1. Pt₂AuSn₄ (R3̄m, no. 166): r2SCAN cell volume per atom 22.1 Å³/atom
2. alpha-AgF₂ (Pbca, no. 61): r2SCAN shifted to the HSE06 gap long-wavelength refractive index 2.15, clamped-ion dielectric permittivity ε(∞) 4.63, 589 nm refractive index 2.52, long-wavelength birefringence 0.694, optical birefringence at 589 nm 1.102, direct absorption edge (α = 1 μm⁻¹) 2.68 eV
3. MgZrPt₂Sb₂ (I4̄2d, no. 122): r2SCAN distance to the convex hull 0.0 meV atom⁻¹, cohesive energy (E_coh) 4.98 eV atom⁻¹, D_calc 9.71 g/cm^3, formation energy E_f calculated with spin–orbit coupling (SOC) -0.984 eV atom⁻¹
4. Ti₆RhAu (Pm3̄, no. 200): r2SCAN net spin moment 0.13 μ_B/atom
5. La₄C₂S (R3̄m, no. 166): r2SCAN+rVV10 ⟨ε_2^inter⟩ (800–2500 nm) 11
6. Hf₂PdZnGe₂ (Pmc2₁, no. 26): r2SCAN Fermi-level DOS including spin-orbit effects 0.59 per eV per atom
7. C₃H₈Cl₅N₂NaO₂Os (P1̄, no. 2): r2SCAN+rVV10 elastic constant C11 24.7 GPa, elastic constant C12 9.2 GPa, elastic constant C13 10.9 GPa, elastic constant C22 26.2 GPa, elastic constant C23 15.0 GPa, elastic constant C33 37.8 GPa
8. PdPtGe4 (Pnc2): r2SCAN imaginary part of the interband dielectric function at 3 eV 19, imaginary part of the interband dielectric function at 5 eV 10